First-principles data

1. Rh₃TiSc₂ (space group #123), (101) surface plane, 11.9 Å film: r2SCAN density of states within about 0.2 eV of the Fermi energy 0.673 states/eV per atom
2. AlCo₂Mo (space group #225), (110) surface plane, 6.2 Å film: r2SCAN γ_surf 2.66 J/m²
3. Ti₃Hf₃C₂N₄ (space group #156), niobium at the hafnium position (site 2 of 3), 1 in 12: r2SCAN energy of substitution 1.30 eV
4. MgAg8Sn2 (space group C2/m), (110) surface, 11.8 Å film: HSE06 density of states within about 0.2 eV of the Fermi energy 0.287 states/eV per atom